Relaxed structures from a DFT study of B on Te's site in Bi3SbTe6 (R-3m)

They can include metastable forms and reference structures, such as a clean host or a free molecule. Learned potentials proposed many of the starting structures, and made any amorphous part.

A periodic cell (BBi18Sb6Te35, charge +1), relaxed in HSE06:
60
Lattice="-4.3691 -2.5225 -10.4233 8.7383 5.045 -10.4233 0 -15.1351 0" pbc="T T T"
Sb 4.351 -7.494 -18.692
Bi 4.337 -0.051 -18.625
Te 4.381 -9.859 -17.076
Te 2.221 -6.23 -17.081
Te 2.134 -13.852 -17.031
Te 4.302 -2.479 -17.024
Te 6.237 -1.323 -14.196
Te 0.041 -12.68 -14.05
Te 4.433 -12.51 -14.06
Te 6.473 -8.648 -14.147
Te 4.344 -5.063 -14.055
Te -0.085 -4.927 -14.116
Te 2.058 -1.135 -14.058
Te 2.324 -8.702 -14.044
Bi -2.142 -11.32 -12.467
Bi 0.034 -7.464 -12.486
Bi 2.259 -11.295 -12.433
Bi 6.855 -11.005 -12.37
Bi 6.559 -3.753 -12.431
Bi 2.098 -3.728 -12.432
Bi -2.48 -3.501 -12.389
Bi 4.319 0.11 -12.419
Sb 0.01 -15.064 -12.3
Sb 4.38 -7.47 -12.323
Te -2.5 -6.374 -10.634
Te 6.89 1.206 -10.622
Te -2.236 -13.821 -10.358
Te 2.189 -6.24 -10.363
Te -0.071 -2.485 -10.36
Te 2.155 -13.793 -10.342
Te 0 -9.966 -10.331
Te 4.393 -10.024 -10.35
Te 6.602 -6.236 -10.349
Te 4.321 -2.478 -10.34
Bi -0.07 -12.518 -8.469
Bi 2.221 -8.781 -8.427
Bi 6.545 -8.792 -8.419
Bi -2.143 -8.74 -8.35
Bi 4.408 -5.027 -8.439
Bi 2.123 -1.22 -8.431
Bi 6.478 -1.212 -8.382
Bi -2.12 -16.258 -8.284
Sb 4.325 -12.56 -8.224
Sb 0.022 -4.985 -8.223
Te -0.054 -15.006 -6.661
Te -2.238 -11.253 -6.663
Te 2.244 -11.342 -6.694
Te 4.536 -7.603 -6.682
Te 2.122 -3.796 -6.682
Te 0.056 -7.446 -6.622
Te -2.114 -3.736 -6.598
Te 4.316 0.086 -6.647
Te 2.647 -6.495 -3.916
Te -0.061 -2.15 -3.882
Te 2.253 -13.716 -3.697
Te 0.012 -10.055 -3.648
Sb 0.04 -5.02 -3.285
Bi 0.004 -12.833 -1.95
B 0.003 -4.955 -0.964
Te 0.01 -7.12 -0.164

A periodic cell (BBi18Sb6Te35, net moment 1 μB), relaxed in HSE06:
60
Lattice="-4.3691 -2.5225 -10.4233 8.7383 5.045 -10.4233 0 -15.1351 0" pbc="T T T"
Sb 4.308 -7.511 -18.842
Bi 4.358 -0.149 -18.758
Te 2.254 -6.331 -17.182
Te 4.358 -2.586 -17.156
Te 2.115 1.219 -17.103
Te 4.103 -9.919 -16.983
Te -0.006 -5.074 -14.357
Te 6.448 -8.813 -14.276
Te 4.358 2.489 -14.252
Te -0.014 -12.751 -14.207
Te 4.357 -5.141 -14.182
Te 2.147 -1.24 -14.238
Te 2.204 -8.812 -14.129
Te 6.601 -1.272 -14.121
Bi -2.259 -11.362 -12.66
Bi 2.094 -3.87 -12.712
Bi 6.64 3.778 -12.687
Bi -0.029 -7.441 -12.586
Bi 2.199 -11.378 -12.486
Bi 6.587 -3.822 -12.51
Sb 0.079 -0.035 -12.5
Bi 4.387 0.009 -12.47
Sb 4.352 -7.605 -12.422
Bi -3.334 -2.813 -11.351
Te -0.039 -10.175 -10.471
Te 4.38 -10.117 -10.486
Te 6.523 -6.358 -10.461
Te 2.177 -6.326 -10.478
Te 6.568 1.279 -10.489
Te -2.139 -14.216 -10.422
Te -2.2 -6.295 -10.408
Te 4.321 -2.557 -10.446
Te 2.208 1.246 -10.435
Te -0.034 -2.371 -10.296
B -2.012 -1.317 -10.015
Bi -2.173 -8.785 -8.581
Bi 2.149 -8.908 -8.549
Bi 4.339 -5.045 -8.482
Bi 6.49 -1.284 -8.53
Bi -0.057 -12.645 -8.437
Sb -0.023 -5.169 -8.419
Bi 2.16 -1.292 -8.399
Sb 4.341 2.471 -8.377
Bi 6.427 -8.819 -8.349
Bi -2.263 -1.349 -7.621
Te -2.268 -11.394 -6.762
Te 2.203 -11.422 -6.759
Te 0.022 -7.553 -6.76
Te 4.317 -7.629 -6.72
Te 2.15 -3.863 -6.729
Te 4.428 0.069 -6.702
Te -2.114 -4.137 -6.559
Te 0.138 0.038 -6.534
Te -0.049 -9.995 -3.945
Te 2.116 -6.285 -3.787
Te 0.01 -2.65 -3.808
Te 2.197 0.888 -3.366
Bi -0.105 -12.745 -2.1
Sb -0.029 -4.952 -2.093
Te -0.003 -7.633 -0.028

A periodic cell (BBi18Sb6Te35, charge -1), relaxed in HSE06:
60
Lattice="-4.3691 -2.5225 -10.4233 8.7383 5.045 -10.4233 0 -15.1351 0" pbc="T T T"
Bi 4.387 -0.039 -18.854
Sb 4.343 -7.54 -18.846
Te 2.262 -6.399 -17.166
Te 2.129 1.211 -17.211
Te 4.348 -2.636 -17.127
Te 4.216 -10.057 -16.992
Te 0.031 -12.65 -14.27
Te -0.027 -5.103 -14.317
Te 2.148 -1.261 -14.294
Te 6.483 -8.843 -14.239
Te 4.355 -5.15 -14.192
Te 4.383 2.48 -14.219
Te 2.239 -8.832 -14.143
Te 6.578 -1.283 -14.14
Bi 2.101 -3.888 -12.711
Sb -0.015 -0.021 -12.743
Bi -2.186 -11.317 -12.607
Bi 0.003 -7.462 -12.569
Bi 6.626 3.69 -12.633
Bi 2.221 -11.369 -12.462
Bi 6.564 -3.821 -12.48
Sb 4.407 -7.601 -12.441
Bi 4.363 -0.053 -12.434
Te -0.03 -10.209 -10.464
Te 4.401 -10.111 -10.457
Te 6.535 -6.351 -10.481
Te 2.148 -6.306 -10.483
Bi -4.097 -2.593 -10.495
Te 4.298 -2.549 -10.459
Te 6.561 1.243 -10.45
Te -2.155 -14.231 -10.426
Te -2.214 -6.353 -10.432
Te -0.23 -2.429 -10.396
Te 2.184 1.235 -10.447
B -2.133 -1.329 -10.068
Bi 6.783 -8.949 -8.639
Bi -2.213 -8.763 -8.523
Bi 6.525 -1.31 -8.456
Sb 4.355 2.469 -8.457
Bi 0.007 -12.609 -8.403
Bi 2.256 -8.85 -8.446
Bi 4.36 -5.165 -8.414
Sb -0.025 -5.125 -8.446
Bi 2.13 -1.3 -8.446
Bi -2.18 -1.299 -7.643
Te -0.02 -7.516 -6.781
Te 2.112 -3.856 -6.765
Te -2.259 -11.434 -6.747
Te 2.247 -11.377 -6.748
Te 4.306 -7.596 -6.684
Te 4.377 0.024 -6.745
Te -2.139 -4.008 -6.553
Te 0.167 0.032 -6.434
Te -0.046 -10.067 -3.872
Te 2.104 -6.296 -3.799
Te 2.254 1.206 -3.789
Te 0.086 -2.64 -3.7
Bi 0.045 -12.69 -2.231
Sb 0.009 -4.986 -2.095
Te -0.003 -7.696 -0.01

A periodic cell (BBi18Sb6Te35, charge -2, net moment 1 μB), relaxed in HSE06:
60
Lattice="-4.3691 -2.5225 -10.4233 8.7383 5.045 -10.4233 0 -15.1351 0" pbc="T T T"
Sb 4.327 -7.55 -18.855
Bi 4.382 -0.045 -18.875
Te 2.244 -6.381 -17.189
Te 4.342 -2.649 -17.15
Te 2.149 1.215 -17.2
Te 4.089 -9.947 -17.041
Te -0.026 -5.098 -14.327
Te 2.136 -1.267 -14.272
Te 0.02 -12.663 -14.248
Te 6.506 -8.842 -14.226
Te 4.345 -5.153 -14.181
Te 4.402 2.487 -14.23
Te 2.211 -8.82 -14.123
Te 6.57 -1.31 -14.134
Bi 2.079 -3.88 -12.704
Sb -0.017 -0.03 -12.672
Bi -2.188 -11.332 -12.605
Bi -0.009 -7.459 -12.559
Bi 6.669 3.712 -12.628
Bi 2.228 -11.37 -12.477
Bi 6.569 -3.83 -12.476
Bi 4.37 -0.048 -12.451
Sb 4.394 -7.598 -12.43
Te -0.027 -10.171 -10.491
Te 4.402 -10.131 -10.477
Te 6.536 -6.363 -10.481
Te 2.171 -6.319 -10.504
Bi -4.074 -2.571 -10.476
Te 4.312 -2.567 -10.489
Te 6.548 1.244 -10.476
Te -2.152 -14.206 -10.407
Te -2.228 -6.349 -10.445
Te -0.228 -2.408 -10.372
Te 2.208 1.248 -10.436
B -2.112 -1.287 -9.876
Bi 6.778 -8.967 -8.659
Bi 2.265 -8.857 -8.454
Bi -2.222 -8.773 -8.543
Sb -0.044 -5.135 -8.453
Bi 2.112 -1.308 -8.486
Bi 6.527 -1.303 -8.476
Bi 0.011 -12.62 -8.435
Bi 4.348 -5.167 -8.419
Sb 4.365 2.468 -8.446
Bi -2.211 -1.31 -7.486
Te -2.25 -11.421 -6.781
Te 2.246 -11.378 -6.759
Te -0.012 -7.542 -6.806
Te 2.101 -3.856 -6.778
Te 4.386 0.015 -6.766
Te 4.3 -7.591 -6.687
Te -2.131 -4.169 -6.586
Te 0.24 0.095 -6.516
Te -0.031 -10.08 -3.869
Te 2.108 -6.292 -3.798
Te 0.083 -2.64 -3.725
Te 2.279 1.197 -3.711
Bi 0.054 -12.702 -2.2
Sb 0.014 -4.986 -2.107
Te 0.001 -7.663 -0.042

A periodic cell (BBi18Sb6Te35, charge -3), relaxed in HSE06 with forces of up to 0.10 eV/Å left:
60
Lattice="-4.3691 -2.5225 -10.4233 8.7383 5.045 -10.4233 0 -15.1351 0" pbc="T T T"
Bi 4.372 0.346 -19.22
Sb 4.347 -7.584 -18.786
Te 2.2 1.266 -17.262
Te 4.376 -10.09 -17.239
Te 4.366 -2.406 -17.18
Te 2.237 -6.352 -17.096
Te -0.004 -12.7 -14.167
Te 2.273 -8.804 -14.179
Te 4.383 -5.114 -14.18
Te 2.107 -1.224 -14.171
Te 6.618 -1.201 -14.181
Te -0.096 -4.984 -14.098
Te 4.493 2.594 -14.083
Te 6.553 -8.836 -14.034
Bi -2.215 -11.369 -12.494
Bi 2.248 -11.374 -12.491
Sb 4.398 -7.558 -12.491
Bi 0.024 -7.514 -12.497
Bi 2.154 -3.801 -12.493
Bi 6.612 -3.789 -12.496
Sb -0.007 -0.006 -12.481
Bi 4.38 0.066 -12.494
Bi -2.483 -3.614 -12.053
Bi 6.88 3.973 -12.053
Te -2.174 -13.846 -10.426
Te 0 -10.088 -10.423
Te 4.342 -10.085 -10.427
Te -2.158 -6.351 -10.426
Te 2.186 -6.307 -10.425
Te 6.531 -6.261 -10.424
B -4.364 -2.525 -10.426
Te 0.03 -2.529 -10.424
Te 4.372 -2.526 -10.426
Te 6.548 1.232 -10.428
Te 2.187 1.261 -10.425
Bi 6.84 -8.992 -8.779
Bi -2.515 -1.451 -8.799
Bi -0.011 -12.681 -8.357
Bi -2.242 -8.824 -8.353
Bi 2.213 -8.815 -8.362
Sb -0.029 -5.056 -8.364
Bi 4.345 -5.094 -8.359
Bi 2.122 -1.239 -8.357
Bi 6.585 -1.245 -8.358
Sb 4.374 2.526 -8.374
Te 4.472 -7.631 -6.762
Te -2.181 -3.778 -6.818
Te -0.12 -0.072 -6.766
Te -2.246 -11.414 -6.672
Te 2.264 -11.39 -6.683
Te -0.009 -7.5 -6.673
Te 2.099 -3.81 -6.673
Te 4.377 0.087 -6.684
Te 2.136 -6.263 -3.758
Te 0.005 -10.209 -3.67
Te -0.006 -2.523 -3.612
Te 2.172 1.254 -3.588
Sb 0.023 -5.026 -2.072
Bi -0.003 -12.959 -1.63
Te 0.002 -7.569 -0.001

A periodic cell (BBi18Sb6Te35, charge +5), relaxed in DD-RSH-CAM:
60
Lattice="-4.3691 -2.5225 -10.4233 8.7383 5.045 -10.4233 0 -15.1351 0" pbc="T T T"
Sb 4.363 -7.532 -18.67
Bi 4.328 -0.017 -18.486
Te 2.213 -6.276 -17.055
Te 4.381 -9.893 -17.007
Te 2.072 -13.837 -16.926
Te 4.336 -2.485 -16.881
Te 6.497 -1.261 -14.362
Te 4.346 -12.516 -14.239
Te 6.442 -8.704 -14.215
Te 0.028 -4.943 -14.234
Te 0.002 -12.589 -14.093
Te 2.227 -8.683 -14.089
Te 4.367 -5.049 -14.108
Te 2.156 -1.121 -14.134
Bi 6.478 -11.27 -12.643
Bi -2.077 -3.684 -12.627
Sb 0.041 -15.035 -12.361
Bi -2.154 -11.325 -12.38
Bi 2.18 -11.232 -12.415
Bi 0.025 -7.457 -12.419
Bi 6.541 -3.77 -12.423
Bi 2.21 -3.673 -12.428
Bi 4.37 0.09 -12.448
Sb 4.386 -7.495 -12.348
Te -2.468 -6.316 -10.453
Te 6.84 1.24 -10.455
Te -2.197 -13.829 -10.412
Te 2.225 -13.81 -10.407
Te -0.018 -10.005 -10.39
Te 4.469 -10.045 -10.417
Te 2.163 -6.241 -10.416
Te 6.595 -6.237 -10.419
Te -0.084 -2.481 -10.437
Te 4.38 -2.435 -10.4
Bi -0.06 -12.523 -8.431
Bi 2.207 -8.775 -8.437
Bi 4.408 -5.012 -8.446
Bi 2.137 -1.208 -8.426
Bi 6.491 -8.79 -8.259
Bi -2.173 -8.749 -8.258
Sb 0.032 -4.981 -8.272
Bi 6.464 -1.22 -8.284
Bi -2.117 -16.302 -8.226
Sb 4.286 -12.564 -8.241
Te 2.224 -11.331 -6.677
Te 4.415 -7.53 -6.654
Te 2.141 -3.786 -6.712
Te -0.019 -15.055 -6.602
Te -2.221 -11.301 -6.625
Te 0.086 -7.464 -6.645
Te 4.279 0.09 -6.61
Te -2.088 -3.733 -6.546
Te -0.005 -2.399 -4.074
Te 2.243 -6.305 -3.882
Te 2.309 -13.732 -3.799
Te 0.015 -10.058 -3.778
Sb 0.003 -4.964 -2.873
Bi 0.028 -12.493 -2.172
B 0.003 -4.931 -0.592
Te -0.002 -7.155 -0.032

A periodic cell (BBi18Sb6Te35, charge +4, net moment 1 μB), relaxed in DD-RSH-CAM:
60
Lattice="-4.3691 -2.5225 -10.4233 8.7383 5.045 -10.4233 0 -15.1351 0" pbc="T T T"
Sb 4.359 -7.519 -18.687
Bi 4.336 -0.01 -18.515
Te 2.214 -6.261 -17.06
Te 4.382 -9.881 -17.012
Te 2.091 -13.845 -16.94
Te 4.325 -2.48 -16.925
Te 6.399 -1.327 -14.293
Te 4.362 -12.522 -14.23
Te 6.431 -8.682 -14.199
Te 0.003 -4.943 -14.232
Te 0.019 -12.606 -14.082
Te 2.244 -8.689 -14.079
Te 4.348 -5.058 -14.088
Te 2.133 -1.126 -14.113
Bi 6.491 -11.253 -12.638
Bi -2.104 -3.68 -12.625
Sb 0.037 -15.046 -12.351
Bi -2.134 -11.319 -12.391
Bi 2.197 -11.242 -12.404
Bi 0.015 -7.482 -12.428
Bi 6.525 -3.765 -12.405
Bi 2.189 -3.683 -12.406
Bi 4.369 0.067 -12.431
Sb 4.372 -7.49 -12.337
Te -2.475 -6.332 -10.502
Te 6.856 1.23 -10.506
Te -2.215 -13.839 -10.389
Te 2.211 -13.801 -10.379
Te -0.008 -9.982 -10.394
Te 4.442 -10.043 -10.387
Te 6.592 -6.256 -10.381
Te 2.16 -6.233 -10.392
Te -0.078 -2.481 -10.403
Te 4.361 -2.45 -10.397
Bi -0.055 -12.529 -8.439
Bi 2.219 -8.777 -8.424
Bi 4.397 -5.027 -8.423
Bi 2.127 -1.207 -8.419
Sb 4.297 -12.569 -8.256
Bi 6.518 -8.792 -8.285
Bi -2.17 -8.746 -8.285
Bi 6.48 -1.207 -8.301
Bi -2.128 -16.291 -8.223
Sb 0.026 -4.977 -8.243
Te 2.231 -11.337 -6.682
Te 2.133 -3.783 -6.679
Te -0.028 -15.018 -6.616
Te -2.225 -11.29 -6.636
Te 4.448 -7.557 -6.641
Te 0.074 -7.466 -6.631
Te 4.291 0.09 -6.619
Te -2.089 -3.728 -6.523
Te -0.011 -2.232 -4.043
Te 2.391 -6.398 -3.899
Te 2.306 -13.712 -3.777
Te 0.009 -10.052 -3.767
Sb 0.032 -4.972 -3.008
Bi 0.021 -12.481 -2.144
B 0.005 -4.943 -0.715
Te 0.002 -7.155 -0.074

A periodic cell (BBi18Sb6Te35, charge +3), relaxed in DD-RSH-CAM:
60
Lattice="-4.3691 -2.5225 -10.4233 8.7383 5.045 -10.4233 0 -15.1351 0" pbc="T T T"
Sb 4.357 -7.501 -18.706
Bi 4.317 0.023 -18.552
Te 2.208 -6.246 -17.066
Te 2.11 -13.828 -16.971
Te 4.378 -9.872 -17.036
Te 4.318 -2.454 -16.974
Te 4.379 -12.51 -14.167
Te 6.447 -8.675 -14.166
Te -0.014 -4.946 -14.242
Te 6.32 -1.246 -14.233
Te 0.048 -12.648 -14.061
Te 2.305 -8.697 -14.063
Te 4.345 -5.046 -14.072
Te 2.106 -1.132 -14.082
Bi 6.492 -11.236 -12.553
Bi -2.129 -3.73 -12.6
Bi -2.081 -11.263 -12.483
Bi 0.016 -7.538 -12.512
Bi 2.204 -11.252 -12.369
Bi 2.169 -3.698 -12.384
Bi 6.536 -3.713 -12.401
Bi 4.327 0.061 -12.369
Sb 0.01 -15.075 -12.333
Sb 4.383 -7.469 -12.329
Te -2.5 -6.357 -10.559
Te 6.807 1.245 -10.508
Te -2.226 -13.784 -10.38
Te -0.006 -9.966 -10.38
Te 4.397 -10.024 -10.359
Te 2.144 -6.242 -10.373
Te 6.596 -6.22 -10.362
Te -0.087 -2.501 -10.391
Te 4.344 -2.476 -10.383
Te 2.164 -13.793 -10.336
Bi -0.062 -12.517 -8.42
Bi 6.649 -8.852 -8.428
Bi 2.253 -8.77 -8.375
Bi 4.39 -5.076 -8.378
Bi 2.107 -1.217 -8.397
Sb 4.309 -12.573 -8.255
Bi -2.161 -8.735 -8.3
Bi 6.481 -1.194 -8.316
Bi -2.17 -16.266 -8.245
Sb 0.018 -4.979 -8.225
Te 2.241 -11.341 -6.667
Te -0.051 -15.023 -6.63
Te -2.245 -11.266 -6.629
Te 4.573 -7.638 -6.627
Te 0.061 -7.452 -6.6
Te 2.123 -3.802 -6.646
Te 4.286 0.094 -6.621
Te -2.127 -3.699 -6.538
Te 2.692 -6.528 -4.126
Te -0.098 -2.294 -3.956
Te 0.015 -10.017 -3.785
Te 2.269 -13.727 -3.742
Sb 0.064 -5.037 -3.079
Bi 0.014 -12.429 -2.12
B -0.056 -4.913 -0.792
Te -0.004 -7.126 -0.103

A periodic cell (BBi18Sb6Te35, charge +2, net moment 1 μB), relaxed in DD-RSH-CAM:
60
Lattice="-4.3691 -2.5225 -10.4233 8.7383 5.045 -10.4233 0 -15.1351 0" pbc="T T T"
Sb 4.355 -7.499 -18.7
Bi 4.329 0.052 -18.618
Te 4.37 -9.884 -17.056
Te 2.21 -6.241 -17.056
Te 2.127 -13.819 -16.997
Te 4.307 -2.434 -16.998
Te 6.445 -8.672 -14.164
Te -0.049 -4.928 -14.202
Te 6.282 -1.281 -14.226
Te 0.051 -12.653 -14.061
Te 4.418 -12.495 -14.113
Te 2.301 -8.693 -14.058
Te 4.344 -5.044 -14.08
Te 2.097 -1.129 -14.081
Bi -2.098 -11.272 -12.468
Bi 6.591 -11.171 -12.476
Bi 0.013 -7.521 -12.495
Bi -2.207 -3.667 -12.524
Bi 2.216 -11.261 -12.378
Bi 2.156 -3.705 -12.394
Bi 6.535 -3.723 -12.401
Bi 4.325 0.067 -12.373
Sb 0.009 -15.067 -12.33
Sb 4.379 -7.465 -12.331
Te -2.494 -6.373 -10.574
Te 6.84 1.22 -10.553
Te -2.233 -13.789 -10.379
Te -0.009 -9.963 -10.37
Te 4.394 -10.015 -10.354
Te 2.151 -6.236 -10.366
Te 6.593 -6.222 -10.355
Te -0.075 -2.497 -10.375
Te 4.337 -2.473 -10.376
Te 2.159 -13.792 -10.338
Bi 6.683 -8.872 -8.491
Bi -0.069 -12.526 -8.426
Bi 2.256 -8.767 -8.378
Bi 4.399 -5.074 -8.381
Bi 2.1 -1.215 -8.386
Bi -2.213 -16.298 -8.306
Bi -2.164 -8.729 -8.291
Bi 6.485 -1.198 -8.327
Sb 4.317 -12.565 -8.244
Sb 0.019 -4.982 -8.21
Te -0.086 -15.032 -6.66
Te 2.244 -11.341 -6.669
Te 4.586 -7.638 -6.68
Te -2.246 -11.266 -6.625
Te 0.062 -7.452 -6.584
Te 2.123 -3.797 -6.639
Te -2.137 -3.698 -6.558
Te 4.292 0.097 -6.616
Te 2.691 -6.527 -4.073
Te -0.079 -2.238 -3.915
Te 2.263 -13.731 -3.738
Te 0.015 -10.047 -3.732
Sb 0.062 -5.033 -3.164
Bi 0.009 -12.544 -2.067
B -0.028 -4.936 -0.86
Te 0.001 -7.133 -0.113

A periodic cell (BBi18Sb6Te35, charge +1), relaxed in DD-RSH-CAM:
60
Lattice="-4.3691 -2.5225 -10.4233 8.7383 5.045 -10.4233 0 -15.1351 0" pbc="T T T"
Sb 4.349 -7.493 -18.688
Bi 4.335 -0.039 -18.613
Te 2.215 -6.229 -17.054
Te 2.141 -13.844 -16.998
Te 4.379 -9.866 -17.047
Te 4.298 -2.482 -16.999
Te 6.467 -8.652 -14.173
Te -0.088 -4.919 -14.154
Te 6.24 -1.324 -14.223
Te 0.041 -12.678 -14.071
Te 4.434 -12.507 -14.095
Te 2.32 -8.699 -14.066
Te 4.342 -5.063 -14.08
Te 2.057 -1.132 -14.084
Bi -2.146 -11.318 -12.475
Bi 0.031 -7.46 -12.497
Bi 2.257 -11.292 -12.439
Bi 6.836 -11.021 -12.381
Bi 6.559 -3.754 -12.439
Bi 2.101 -3.726 -12.443
Bi -2.465 -3.512 -12.399
Bi 4.318 0.11 -12.426
Sb 0.009 -15.064 -12.302
Sb 4.383 -7.473 -12.326
Te -2.494 -6.367 -10.624
Te 6.88 1.214 -10.612
Te -2.242 -13.819 -10.364
Te 4.399 -10.028 -10.351
Te 2.18 -6.238 -10.371
Te 6.607 -6.237 -10.354
Te -0.078 -2.488 -10.361
Te 2.165 -13.789 -10.343
Te -0.001 -9.964 -10.342
Te 4.32 -2.477 -10.35
Bi -0.067 -12.514 -8.457
Bi 2.224 -8.779 -8.411
Bi 6.573 -8.804 -8.421
Bi 4.407 -5.031 -8.422
Bi 2.122 -1.218 -8.415
Bi 6.473 -1.212 -8.371
Bi -2.132 -16.262 -8.271
Bi -2.144 -8.737 -8.337
Sb 4.327 -12.557 -8.217
Sb 0.023 -4.985 -8.22
Te 2.235 -11.335 -6.669
Te 4.545 -7.612 -6.658
Te 2.133 -3.794 -6.658
Te -0.054 -15 -6.634
Te -2.235 -11.252 -6.638
Te 0.06 -7.45 -6.597
Te -2.114 -3.73 -6.573
Te 4.313 0.082 -6.62
Te 2.647 -6.494 -3.961
Te -0.062 -2.167 -3.907
Te 2.26 -13.716 -3.722
Te 0.014 -10.066 -3.684
Sb 0.048 -5.026 -3.278
Bi 0.003 -12.818 -1.962
B 0.001 -4.952 -0.95
Te 0.009 -7.128 -0.158

A periodic cell (BBi18Sb6Te35, net moment 1 μB), relaxed in DD-RSH-CAM:
60
Lattice="-4.3691 -2.5225 -10.4233 8.7383 5.045 -10.4233 0 -15.1351 0" pbc="T T T"
Sb 4.305 -7.515 -18.833
Bi 4.362 -0.134 -18.748
Te 2.247 -6.33 -17.151
Te 4.357 -2.593 -17.132
Te 2.118 1.221 -17.076
Te 4.107 -9.917 -16.953
Te -0.018 -5.062 -14.391
Te 6.447 -8.802 -14.304
Te 2.149 -1.238 -14.268
Te 4.355 2.486 -14.285
Te -0.013 -12.752 -14.233
Te 4.356 -5.144 -14.209
Te 2.198 -8.806 -14.149
Te 6.605 -1.278 -14.139
Bi -2.254 -11.368 -12.665
Bi 2.091 -3.866 -12.722
Bi 6.645 3.79 -12.69
Bi -0.038 -7.438 -12.593
Bi 2.2 -11.38 -12.498
Bi 6.584 -3.829 -12.516
Sb 0.077 -0.041 -12.512
Bi 4.388 0.011 -12.48
Sb 4.354 -7.603 -12.427
Bi -3.341 -2.85 -11.363
Te -0.04 -10.173 -10.48
Te 4.388 -10.12 -10.482
Te 6.529 -6.361 -10.459
Te 2.171 -6.323 -10.481
Te 4.317 -2.561 -10.455
Te 6.571 1.286 -10.487
Te -2.144 -14.214 -10.429
Te -2.202 -6.281 -10.409
Te 2.207 1.246 -10.435
Te -0.038 -2.379 -10.299
B -2.024 -1.325 -10.032
Bi -2.174 -8.788 -8.567
Bi 2.149 -8.905 -8.534
Bi 4.342 -5.048 -8.469
Bi 6.493 -1.285 -8.516
Bi -0.056 -12.649 -8.426
Sb -0.025 -5.163 -8.41
Bi 2.165 -1.289 -8.386
Sb 4.341 2.472 -8.373
Bi 6.435 -8.821 -8.339
Bi -2.267 -1.349 -7.622
Te -2.264 -11.382 -6.738
Te 2.2 -11.42 -6.734
Te 0.022 -7.557 -6.732
Te 4.311 -7.627 -6.691
Te 2.154 -3.859 -6.701
Te 4.425 0.063 -6.671
Te -2.113 -4.126 -6.522
Te 0.136 0.039 -6.504
Te -0.046 -10.014 -3.975
Te 2.114 -6.287 -3.813
Te 0.029 -2.64 -3.821
Te 2.201 0.872 -3.395
Bi -0.097 -12.737 -2.121
Sb -0.02 -4.953 -2.092
Te -0.004 -7.632 -0.033

A periodic cell (BBi18Sb6Te35, charge -1), relaxed in DD-RSH-CAM:
60
Lattice="-4.3691 -2.5225 -10.4233 8.7383 5.045 -10.4233 0 -15.1351 0" pbc="T T T"
Sb 4.339 -7.553 -18.836
Bi 4.39 -0.051 -18.84
Te 2.131 1.214 -17.186
Te 2.247 -6.391 -17.143
Te 4.346 -2.643 -17.095
Te 4.209 -10.058 -16.975
Te 0.027 -12.649 -14.297
Te 6.487 -8.847 -14.263
Te -0.043 -5.087 -14.349
Te 2.16 -1.263 -14.321
Te 4.387 2.476 -14.257
Te 2.227 -8.83 -14.165
Te 4.355 -5.145 -14.219
Te 6.571 -1.285 -14.162
Bi 2.092 -3.886 -12.719
Sb -0.005 -0.024 -12.748
Bi -2.195 -11.324 -12.614
Bi -0.009 -7.454 -12.575
Bi 6.631 3.696 -12.631
Bi 2.225 -11.376 -12.474
Bi 6.568 -3.826 -12.488
Sb 4.402 -7.6 -12.448
Bi 4.367 -0.041 -12.445
Te -0.031 -10.196 -10.464
Te 4.4 -10.12 -10.461
Te 6.545 -6.352 -10.485
Te 2.147 -6.306 -10.485
Bi -4.105 -2.602 -10.494
Te 4.297 -2.557 -10.46
Te 2.176 1.23 -10.453
Te 6.564 1.242 -10.454
Te -2.151 -14.22 -10.436
Te -2.217 -6.346 -10.433
Te -0.22 -2.436 -10.404
B -2.126 -1.328 -10.076
Bi 6.748 -8.942 -8.619
Bi -2.219 -8.769 -8.513
Bi 0.011 -12.627 -8.388
Bi 2.253 -8.851 -8.442
Bi 4.355 -5.163 -8.41
Sb -0.034 -5.118 -8.44
Bi 2.126 -1.294 -8.426
Bi 6.533 -1.31 -8.45
Sb 4.354 2.472 -8.449
Bi -2.169 -1.294 -7.636
Te -0.013 -7.526 -6.763
Te -2.247 -11.414 -6.733
Te 2.241 -11.373 -6.721
Te 4.312 -7.602 -6.657
Te 2.121 -3.854 -6.737
Te 4.381 0.012 -6.724
Te -2.144 -4.004 -6.523
Te 0.177 0.047 -6.387
Te -0.04 -10.073 -3.909
Te 2.12 -6.3 -3.83
Te 2.25 1.171 -3.795
Te 0.102 -2.618 -3.713
Bi 0.039 -12.69 -2.236
Sb 0.021 -4.986 -2.103
Te -0.001 -7.687 -0.014

A periodic cell (BBi18Sb6Te35, charge -2, net moment 1 μB), relaxed in DD-RSH-CAM:
60
Lattice="-4.3691 -2.5225 -10.4233 8.7383 5.045 -10.4233 0 -15.1351 0" pbc="T T T"
Sb 4.329 -7.55 -18.85
Bi 4.382 -0.051 -18.86
Te 2.241 -6.381 -17.159
Te 2.147 1.219 -17.171
Te 4.343 -2.65 -17.117
Te 4.082 -9.948 -17.012
Te -0.042 -5.088 -14.361
Te 0.023 -12.66 -14.277
Te 6.505 -8.84 -14.257
Te 2.14 -1.266 -14.301
Te 4.393 2.482 -14.266
Te 4.351 -5.153 -14.209
Te 6.567 -1.316 -14.16
Te 2.206 -8.819 -14.146
Bi 2.076 -3.879 -12.714
Sb -0.014 -0.029 -12.679
Bi -2.191 -11.336 -12.617
Bi -0.015 -7.457 -12.568
Bi 6.669 3.714 -12.637
Bi 2.229 -11.373 -12.487
Bi 6.569 -3.834 -12.484
Bi 4.371 -0.045 -12.461
Sb 4.395 -7.599 -12.435
Te -0.027 -10.167 -10.492
Te 4.402 -10.135 -10.478
Te 6.539 -6.361 -10.482
Te 2.169 -6.318 -10.503
Bi -4.075 -2.582 -10.479
Te 4.309 -2.572 -10.489
Te 6.549 1.244 -10.476
Te -2.149 -14.201 -10.413
Te -2.23 -6.34 -10.447
Te -0.222 -2.413 -10.381
Te 2.204 1.247 -10.437
B -2.106 -1.287 -9.886
Bi 6.762 -8.962 -8.647
Bi -2.222 -8.779 -8.534
Bi 2.115 -1.306 -8.474
Bi 6.528 -1.305 -8.467
Bi 0.011 -12.624 -8.423
Bi 2.264 -8.858 -8.443
Bi 4.348 -5.164 -8.409
Sb -0.044 -5.13 -8.448
Sb 4.364 2.469 -8.441
Bi -2.211 -1.312 -7.483
Te -2.246 -11.413 -6.751
Te -0.012 -7.543 -6.781
Te 2.245 -11.377 -6.726
Te 4.312 -7.597 -6.656
Te 2.105 -3.853 -6.747
Te 4.382 0.011 -6.735
Te -2.133 -4.17 -6.551
Te 0.244 0.096 -6.478
Te -0.032 -10.076 -3.909
Te 2.112 -6.291 -3.831
Te 0.1 -2.633 -3.746
Te 2.282 1.176 -3.73
Bi 0.051 -12.698 -2.211
Sb 0.016 -4.987 -2.114
Te 0.001 -7.66 -0.044
